Relaxed structures from a DFT study of the aqueous equilibrium [Zr(C2H5NO2)(OH)2(H2O)4]²⁺ ⇌ [Zr(C2H4NO2)(OH)2(H2O)3]⁺ + H2O + H⁺; ligand, in any protonation state: glycinate

They can include metastable forms and fragments. Learned potentials proposed many of the starting structures.

A dissolved species (2 C, 12 H, 1 N, 7 O and 1 Zr atoms, charge +1, singlet), relaxed in B3LYP-D4 in a continuum of water:
23
pbc="F F F"
Zr -0.467 1.122 0.543
N 0.535 -2.164 -0.931
C -0.038 -2.841 0.257
C -0.033 -1.977 1.515
O 0.157 -0.709 1.36
O -0.224 -2.521 2.6
H 0.475 -2.777 -1.754
H 0.027 -1.255 -1.156
H -1.083 -3.101 0.031
H 0.515 -3.769 0.447
O -0.729 0.23 -1.294
O 0.332 2.408 1.843
O -0.835 3.001 -0.704
O 1.734 1.22 -0.307
O -2.322 1.05 1.255
H 1.528 -1.938 -0.794
H -0.499 0.607 -2.155
H 1.046 3.058 1.799
H -0.408 3.838 -0.46
H -0.855 2.965 -1.674
H 1.9 1.03 -1.244
H 2.324 1.952 -0.065
H -3.079 0.571 0.889

A dissolved species (2 C, 12 H, 1 N, 7 O and 1 Zr atoms, charge +1, singlet), relaxed in B3LYP-D4 in a continuum of water:
23
pbc="F F F"
Zr -0.347 -0.251 0.29
N 1.414 0.634 -1.009
C 0.975 1.147 -2.316
C -0.317 0.459 -2.732
O -0.934 -0.16 -1.77
O -0.738 0.523 -3.886
H 1.912 1.354 -0.483
H 2.081 -0.133 -1.136
H 0.751 2.222 -2.228
H 1.736 1.025 -3.099
O 0.488 -2.06 0.315
O -2.495 -0.985 0.107
O 1.459 0.154 1.707
O -0.828 1.592 0.871
O -1.156 -0.85 2.407
H 1.776 -0.618 2.204
H 1.085 -2.571 0.876
H -0.626 2.21 1.584
H -1.217 -0.124 3.05
H -2.809 -1.297 -0.758
H 1.33 0.86 2.362
H -2.867 -1.568 0.788
H -0.674 -1.565 2.855

A dissolved species (2 C, 14 H, 1 N, 8 O and 1 Zr atoms, charge +1, singlet), relaxed in B3LYP-D4 in a continuum of water:
26
pbc="F F F"
Zr 1.195 0.371 -0.205
N -1.842 -1.405 1.662
C -2.065 -2.173 0.415
C -1.566 -1.423 -0.819
O -0.905 -0.345 -0.614
O -1.824 -1.901 -1.931
H -2.426 -0.56 1.692
H -0.815 -1.098 1.729
H -1.511 -3.12 0.492
H -3.133 -2.404 0.307
O 1.716 -1.027 -1.541
O 0.689 -0.631 1.525
O 0.178 1.447 -2.288
O -0.016 2.13 0.74
O 2.347 2.298 -0.923
O 3.053 0.37 0.606
H 1.305 -0.709 2.268
H -0.689 1.004 -2.263
H -0.855 1.896 1.169
H 1.114 -1.406 -2.2
H 3.089 2.515 -0.334
H 3.369 -0.301 1.228
H -0.201 2.911 0.193
H -2.079 -1.969 2.487
H 1.892 3.133 -1.118
H -0.019 2.397 -2.278

A dissolved species (2 C, 10 H, 1 N, 6 O and 1 Zr atoms, charge +1, singlet), relaxed in B3LYP-D4 in a continuum of water:
20
pbc="F F F"
Zr 0.939 0.163 1.704
N -1.176 0.482 -2.827
C -1.81 0.295 -1.5
C -0.779 0.227 -0.401
O -1.169 0.04 0.793
O 0.45 0.358 -0.647
H -0.597 1.334 -2.858
H -1.891 0.568 -3.563
H -2.489 1.137 -1.31
H -2.398 -0.633 -1.514
O 0.617 -0.494 3.547
O 0.699 2.108 1.99
O 0.855 -2.099 1.069
O 2.868 0.027 1.297
H 0.733 -1.375 3.931
H 3.388 0.17 0.494
H 1.064 2.897 1.568
H -0.009 -2.544 1.079
H -0.567 -0.31 -3.079
H 1.273 -2.351 0.229

A dissolved species with 12 outer waters (2 C, 36 H, 1 N, 19 O and 1 Zr atoms, charge +1, singlet), relaxed in B3LYP-D4 in a continuum of water:
59
pbc="F F F"
Zr -0.094 0.22 -0.385
N 1.542 1.243 -1.783
C 1.036 1.604 -3.11
C -0.118 0.685 -3.471
O -0.646 0.047 -2.485
O -0.521 0.598 -4.641
H 1.937 2.052 -1.303
H 2.298 0.556 -1.877
H 0.634 2.629 -3.086
H 1.807 1.564 -3.893
O 1.016 -1.506 -0.498
O -2.139 -0.609 -0.448
O 1.671 0.914 0.905
O -0.729 2.1 -0.078
O -0.642 -0.439 1.725
H 2.228 0.2 1.31
H 1.798 -1.708 0.034
H -0.252 2.932 0.138
H -0.917 0.24 2.394
H -2.737 -0.662 -1.251
H 1.444 1.535 1.644
H -2.434 -1.298 0.198
H -0.07 -1.102 2.183
O 3.122 -1.124 1.95
H 3.686 -0.902 2.707
H 2.4 -1.7 2.308
O 4.72 -1.729 -0.275
H 4.159 -1.545 0.513
H 5.427 -1.068 -0.234
O -2.748 -0.944 -4.914
H -1.936 -0.377 -4.849
H -3.284 -0.541 -5.614
O 0.992 2.645 2.885
H 1.559 2.741 3.665
H 0.12 2.308 3.21
O -2.964 2.498 1.377
H -2.197 2.333 0.762
H -3.649 1.872 1.097
O 3.001 -1.482 -2.493
H 2.167 -1.58 -1.986
H 3.682 -1.557 -1.788
O -3.865 -0.731 -2.446
H -3.484 -0.827 -3.359
H -4.453 -1.494 -2.334
O -1.444 1.542 3.378
H -2.124 1.928 2.762
H -1.889 1.371 4.221
O -0.282 -3.692 0.593
H 0.098 -2.944 0.071
H -1.209 -3.424 0.762
O 0.89 -2.473 2.714
H 0.734 -2.877 3.58
H 0.497 -3.086 2.038
O -2.871 -2.666 1.166
H -2.984 -2.465 2.109
H -3.678 -3.141 0.909
O 0.7 4.338 0.743
H 0.841 3.887 1.607
H 0.154 5.112 0.946

A dissolved species with 12 outer waters (2 C, 36 H, 1 N, 19 O and 1 Zr atoms, charge +1, singlet), relaxed in B3LYP-D4 in a continuum of water:
59
pbc="F F F"
Zr 0.381 0.46 -0.104
N 2.381 1.23 -1.15
C 2.211 1.564 -2.57
C 1.004 0.83 -3.127
O 0.205 0.33 -2.249
O 0.806 0.765 -4.349
H 2.766 2.021 -0.633
H 3.053 0.465 -1.046
H 2 2.64 -2.672
H 3.1 1.337 -3.175
O 1.307 -1.375 -0.171
O -1.804 0.405 -0.492
O 1.905 0.854 1.54
O 0.079 2.461 0.22
O -0.634 -0.409 1.704
H 2.382 0.043 1.853
H 1.961 -1.655 0.497
H 0.742 3.081 0.554
H -1.154 0.221 2.271
H -2.157 0.783 -1.344
H 1.522 1.291 2.352
H -2.255 -0.479 -0.352
H -0.156 -1.026 2.319
O 0.564 -2.211 3.319
H 0.214 -3.083 2.988
H 0.345 -2.167 4.262
O -2.278 3.293 1.282
H -1.44 3.012 0.827
H -2.988 3.059 0.665
O -0.966 3.604 -2.15
H -1.613 2.921 -2.423
H -0.565 3.23 -1.337
O -0.408 -4.449 2.188
H 0.209 -5.197 2.196
H -0.433 -4.142 1.247
O -0.505 -3.348 -0.311
H -0.323 -3.895 -1.09
H 0.191 -2.632 -0.307
O 2.584 -1.94 -2.544
H 3.245 -2.61 -2.317
H 2.125 -1.743 -1.691
O 2.92 -1.562 2.181
H 2.181 -1.891 2.749
H 3.748 -1.786 2.632
O -2.887 -2.004 -0.247
H -2.066 -2.557 -0.269
H -3.283 -2.173 0.622
O -2.74 1.482 -2.753
H -2.472 0.988 -3.574
H -3.697 1.62 -2.819
O 0.822 2.068 3.67
H -0.142 1.864 3.636
H 1.129 1.715 4.519
O -1.802 0.199 -4.945
H -1.948 -0.758 -4.898
H -0.835 0.321 -4.763
O -1.834 1.461 3.197
H -2.142 2.156 2.555
H -2.556 1.316 3.826

A dissolved species with 12 outer waters (2 C, 36 H, 1 N, 19 O and 1 Zr atoms, charge +1, singlet), relaxed in B3LYP-D4 in a continuum of water:
59
pbc="F F F"
Zr -1.078 0.029 1.297
N -0.134 -2.976 -0.681
C -0.856 -3.869 0.247
C -1.046 -3.255 1.633
O -0.769 -2.004 1.773
O -1.458 -3.977 2.542
H -0.075 -3.348 -1.644
H -0.63 -2.051 -0.761
H -1.851 -4.085 -0.168
H -0.311 -4.817 0.344
O -1.396 -0.517 -0.694
O 0.007 0.678 2.894
O -1.247 2.133 0.57
O 1.057 0.236 0.314
O -2.933 0.098 1.935
H 0.829 -2.795 -0.331
H -2.307 -0.387 -1.021
H 0.696 1.357 2.891
H -0.562 2.786 0.895
H -1.366 2.267 -0.409
H 1.067 0.381 -0.644
H 1.695 0.903 0.702
H -3.766 0.445 1.535
O -3.816 0.645 -1.727
H -3.158 1.35 -1.944
H -4.29 0.463 -2.551
O -5.163 1.027 0.618
H -4.746 0.963 -0.277
H -5.32 1.973 0.757
O 2.733 1.996 1.385
H 3.455 2.267 0.798
H 3.166 1.571 2.178
O 2.242 -2.238 0.77
H 3.171 -2.301 0.45
H 1.949 -1.323 0.567
O -0.254 -0.007 -3.043
H 0.683 0.214 -2.936
H -0.596 -0.207 -2.124
O 4.878 -2.498 -0.054
H 4.973 -2.687 -1.002
H 5.397 -1.689 0.083
O -1.687 2.337 -2.08
H -1.113 1.721 -2.579
H -1.66 3.205 -2.551
O 1.939 -1.304 3.459
H 1.181 -0.695 3.295
H 2.084 -1.742 2.593
O -0.129 -2.81 -3.583
H 0.655 -2.997 -4.121
H -0.144 -1.83 -3.492
O 3.738 0.735 3.531
H 3.156 -0.071 3.541
H 4.64 0.399 3.415
O -1.695 4.788 -3.303
H -1.84 4.745 -4.262
H -0.859 5.271 -3.206
O 0.615 3.743 1.57
H 0.81 4.552 1.074
H 1.441 3.204 1.533

A dissolved species with 12 outer waters (2 C, 36 H, 1 N, 19 O and 1 Zr atoms, charge +1, singlet), relaxed in B3LYP-D4 in a continuum of water:
59
pbc="F F F"
Zr -0.949 0.482 1.037
N -0.156 -3.124 0.055
C -0.932 -3.486 1.259
C -0.794 -2.484 2.399
O -0.442 -1.282 2.079
O -1.042 -2.845 3.548
H -0.423 -3.751 -0.728
H -0.383 -2.151 -0.268
H -1.999 -3.526 0.987
H -0.628 -4.482 1.602
O -0.894 -0.553 -0.779
O -0.407 1.729 2.551
O -1.228 2.285 -0.324
O 1.291 0.79 0.458
O -2.887 0.367 1.355
H 0.872 -3.179 0.233
H -0.293 -0.309 -1.497
H 0.482 1.759 2.962
H -0.997 3.128 0.142
H -0.685 2.261 -1.171
H 1.587 0.534 -0.455
H 1.674 1.689 0.636
H -3.605 0.128 0.723
O 2.247 3.244 1.062
H 2.854 3.713 0.471
H 1.43 3.792 1.122
O 2.059 0.245 -2.057
H 1.981 -0.657 -2.404
H 3.006 0.513 -2.186
O 0.202 2.22 -2.541
H -0.339 2.011 -3.317
H 0.863 1.49 -2.477
O -1.661 -4.385 -2.026
H -1.282 -4.517 -2.908
H -2.148 -3.527 -2.083
O -0.323 4.15 1.406
H -0.439 3.365 2.009
H -0.751 4.906 1.834
O -3.833 2.338 -1.441
H -3.698 2.504 -2.386
H -2.932 2.349 -1.051
O 2.587 -3.157 0.798
H 2.663 -2.337 1.34
H 3.241 -3.054 0.09
O -2.89 -1.881 -1.966
H -2.146 -1.36 -1.546
H -2.932 -1.566 -2.882
O 2.508 -0.817 2.349
H 1.711 -1.112 2.82
H 2.133 -0.27 1.619
O 2.294 1.877 3.54
H 2.528 0.964 3.282
H 2.477 2.406 2.737
O 4.609 1.128 -2.276
H 5.238 0.612 -1.747
H 4.98 1.119 -3.173
O -4.731 -0.169 -0.645
H -4.186 -0.821 -1.138
H -4.484 0.702 -1.034

A dissolved species with 12 outer waters (2 C, 38 H, 1 N, 20 O and 1 Zr atoms, charge +1, singlet), relaxed in B3LYP-D4 in a continuum of water:
62
pbc="F F F"
Zr 0.776 0.413 0.141
N 2.421 1.503 -1.234
C 1.832 2.21 -2.38
C 0.511 1.554 -2.743
O -0.004 0.826 -1.816
O -0.034 1.734 -3.843
H 2.974 2.149 -0.663
H 3.061 0.778 -1.564
H 1.604 3.248 -2.093
H 2.496 2.241 -3.256
O 1.923 -1.222 -0.359
O -0.662 -1.362 -0.421
O 2.7 0.542 1.446
O 0.88 2.315 1.04
O 0.105 -0.465 2.118
H 2.948 -0.276 1.966
H 2.882 -1.188 -0.239
H 0.216 2.945 0.708
H 0.26 0.128 2.886
H -1.608 -1.159 -0.653
H 2.668 1.274 2.08
H -0.653 -2.145 0.151
H 0.391 -1.39 2.352
O -1.475 1.192 0.361
H -1.843 1.296 1.279
H -2.149 0.714 -0.18
O 0.936 -2.963 2.557
H 0.507 -3.574 3.174
H 0.972 -3.416 1.668
O -1.192 3.83 -0.428
H -1.809 4.38 0.078
H -1.478 2.906 -0.252
O -0.268 -2.195 -3.115
H -0.195 -1.826 -2.211
H -0.947 -1.622 -3.53
O -2.088 -0.152 -3.892
H -2.638 -0.074 -4.686
H -1.426 0.581 -3.944
O -5.536 -1.299 -0.957
H -5.578 -2.201 -0.6
H -6.054 -0.767 -0.333
O 0.255 1.821 3.594
H 0.787 2.268 4.268
H 0.567 2.15 2.704
O -2.969 -0.378 -1.267
H -2.791 -0.276 -2.231
H -3.89 -0.714 -1.161
O 1.308 -3.818 0.06
H 0.603 -4.107 -0.563
H 1.526 -2.881 -0.193
O 3.364 -1.681 2.763
H 2.535 -2.215 2.807
H 3.622 -1.53 3.685
O 3.103 3.824 0.774
H 2.287 3.283 0.945
H 3.721 3.566 1.474
O -2.387 1.675 2.86
H -1.51 1.758 3.302
H -2.813 0.915 3.283
O -0.614 -4.626 -1.842
H -0.617 -3.811 -2.398
H -1.511 -4.684 -1.481

A dissolved species with 12 outer waters (2 C, 38 H, 1 N, 20 O and 1 Zr atoms, charge +1, singlet), relaxed in B3LYP-D4 in a continuum of water:
62
pbc="F F F"
Zr -0.55 0.198 -0.099
N 1.226 1.264 -1.308
C 0.741 2.057 -2.447
C -0.628 1.555 -2.864
O -1.108 0.613 -2.124
O -1.247 2.041 -3.819
H 1.763 1.855 -0.672
H 1.872 0.54 -1.635
H 0.634 3.111 -2.153
H 1.423 2.022 -3.31
O 0.622 -1.497 -0.489
O -1.936 -1.569 -0.697
O 1.302 0.322 1.336
O -0.574 2.14 0.686
O -1.313 -0.741 1.856
H 1.424 -0.476 1.926
H 1.567 -1.454 -0.282
H -1.486 2.467 0.669
H -0.946 -0.398 2.724
H -2.715 -1.415 -1.305
H 1.272 1.085 1.955
H -1.415 -2.283 -1.095
H -1.065 -1.701 1.839
O -2.792 0.926 -0.036
H -3.433 0.372 0.473
H -3.198 1.144 -0.906
O 0.6 2.384 3.058
H 1.073 3.219 3.184
H 0.059 2.48 2.227
O 3.476 -0.763 -2.451
H 2.658 -1.204 -2.79
H 3.735 -0.131 -3.137
O 4.251 -2.233 2.048
H 4.192 -1.563 1.32
H 4.331 -3.089 1.601
O -4.117 -0.656 1.724
H -4.465 -1.487 1.365
H -3.18 -0.849 1.943
O 1.072 -1.925 -3.115
H 1.128 -2.877 -3.283
H 0.792 -1.841 -2.164
O -0.148 -3.171 1.494
H 0.142 -2.753 0.642
H -0.526 -4.035 1.277
O 1.713 -1.762 2.984
H 2.635 -2.012 2.728
H 1.132 -2.447 2.59
O -0.212 -0.012 4.183
H 0.564 -0.588 4.035
H 0.112 0.891 3.973
O 3.917 -0.2 0.254
H 3.052 0.108 0.593
H 3.759 -0.407 -0.695
O -3.99 -1.214 -2.364
H -4.041 -0.241 -2.514
H -4.842 -1.456 -1.97
O 1.087 4.273 0.192
H 1.499 4.443 1.052
H 0.48 3.51 0.358
O -3.812 1.53 -2.585
H -4.525 2.141 -2.828
H -3.042 1.761 -3.151
